DFT results

At the rev-vdW-DF2 level, the reaction Ir(EtCp)* → Ir* + (EtCp)* on Ir(100) (remark: DFT didn't follow the whole path) shows a TS Ir···C distance (bond cleavage) of 2.15 Å, a modulus of the imaginary harmonic frequency of the transition structure on a rigid slab of 68 cm^-1, a total net Bader charge of the adsorbed species in the TS geometry of 0.09 e and a zero-point energy contribution to the forward activation barrier of -0.12 eV.